gaseous TaCl, name: tantalum monochloride; B2GP-PLYP-D3(BJ)//ωB97X-D3(BJ) (remark: not checked against measurements; includes a large, rough spin-orbit shift; a ground state's spin is unsure; spin-contaminated); vertical ionization energy: 7.49 eV; adiabatic ionization energy (AIE): 7.42 eV
α-cristobalite SiO2(101) with 4.9 single silanols per nm², O atom (in Cl3GaHHfO2; bonded to H and Ga; accepting an H bond from O) of the adsorbed product of the step Ga-O-H* + HfCl4 → Ga-O-HfCl3* + HCl (earlier: GaMe3 binds at O-H and loses Me as CH4, then H2O replaces the grafted group's Me with OH, releasing CH4 (twice)), coverage 0.61 per nm²; HSE06 ΔSCF on r2SCAN+rVV10 geometries (remark: not checked against measurements; the product may have lower forms); ΔEB(O 1s) relative to O bound to 2 H in H₂O(g): -2.06 eV
bare Si(100), with buckled dimers (p(2×2)) versus amorphous Al2O3 with 7.2 OH per nm², initial uptake of GeH4 with no inhibitor, precursor at 10 Pa; transition-state theory on rev-vdW-DF2//r2SCAN+rVV10 (no better than guessing on published processes) (remark: this method missed its lab check on sticking probabilities; first steps on ideal surfaces, not a film's selectivity; one patch of a glass that a learned potential made; the limits are for a further step that takes 1 s or no time; the slab has a lower form; this approach missed its lab check on selectivity; uptake on Al2O3 is rough; uptake on bare Si may be too low); lower bound on log10 of the ratio of the uptake rate on bare Si to that on Al₂O₃ at 400 °C: 6.9; lower bound on log10 of the ratio of the uptake rate on bare Si to that on Al₂O₃ at 500 °C: 5.8; lower bound on log10 of the ratio of the uptake rate on bare Si to that on Al₂O₃ at 600 °C: 4.2; upper limit of the log10 uptake rate ratio, bare Si vs. Al₂O₃, at 400 °C: 11.0; upper limit of the log10 uptake rate ratio, bare Si vs. Al₂O₃, at 500 °C: 9.6; upper limit of the log10 uptake rate ratio, bare Si vs. Al₂O₃, at 600 °C: 7.8
Mo in Im-3m, Mo-site Hf at the energy barrier top for 1/2[1-11] shear on (110); r2SCAN meta-GGA; hafnium Bader net charge at the nearest site to the fault plane: 1.18 e; nearest-neighbor distance of Hf on the site nearest the fault plane: 2.786 angstrom; Bader charge of Hf far from the fault: 1.18 e; distance between Hf and its closest neighboring atom, far from the fault: 2.778 angstrom; relaxation volume Ω_rel in the bulk-like region distant from the fault: 4.1 Å3
amorphous In-Ga-Zn oxide (In:Ga:Zn = 1:1:4), H atom (of a hydroxyl; nearest O at 1.009 and 1.59 Å; its O has Zn at 2.02 Å (which has 4 O), In at 2.10 Å (4 O), Zn at 2.34 Å (5 O)) at interstitial H (charge -1; as a hydroxyl; nearest metals In at 2.5 Å, Zn at 2.7 Å, Zn at 2.7 Å, Zn at 2.7 Å and Zn at 2.7 Å); HSE06 on r2SCAN geometries (remark: such values missed their lab check, which had only other elements; a learned potential made the glass; metals trap two of the electrons, and in HSE06 such forms are almost never as stable as charge +1; includes a lasting rearrangement of the glass); electric quadrupole coupling constant C_Q of the ²H nucleus: 0.174 MHz; asymmetry parameter of the nuclear quadrupole interaction: 0.09
amorphous InGaO_x (In/Ga = 1/5), O atom (bonded to 2 In and 1 Ga; to 2 In and 2 Ga without the defect; 3.13 Å from the defect) at an O vacancy (charge +2; the missing O was bonded to 4 Ga; nearest metals Ga at 2.2 Å, Ga at 2.2 Å, Ga at 2.5 Å, Ga at 2.7 Å and Ga at 3.5 Å); r2SCAN meta-GGA (remark: not checked against measurements; a learned potential made the glass; without the cell's charged background, about 0.2 eV higher per unit of positive charge; with the core hole its sign may differ); initial-state O 1s binding energy relative to the average for oxygen in the defect-free film: -0.40 eV; defect-induced initial-state shift in the O 1s binding energy of the same atom: 0.04 eV
CCC* dissociation into C2* and C* on the Si-terminated PtSi(011) surface (lattice parameters b < a < c); optB88-vdW//rev-vdW-DF2 (remark: not checked against measurements; the surface itself rearranges); reaction energy with each species adsorbed separately: 1.88 eV
the aqueous cleavage of the B-O bond of BF2-OSi(OH)3 (a cluster model of borosilicate glass) by HF2⁻, 3 further explicit waters, etchant at 1 mol/L, associative path; PBE0-D3(BJ)/SMD//B3LYP-D4 (remark: this method missed its lab check); ΔGIM relative to the sum of the isolated reactants (adduct intermediate, T = 25 °C): -67.7 kJ/mol; Gibbs energy ΔG of the post-reactive complex relative to the reactants at infinite separation (25 °C): -80.0 kJ/mol